Computed values

compound & space group & method & remark & result \\
\hline
L12 PdCu3 & Pm-3m & r²SCAN + SOC & not checked against measurements & squared Drude plasma energy 50.5 eV² \\
Ti2PbC & P63/mmc & RPBE & not checked against measurements & squared Drude plasma energy (along a) 24.3 eV²; squared Drude plasma energy (along c) 5.75 eV² \\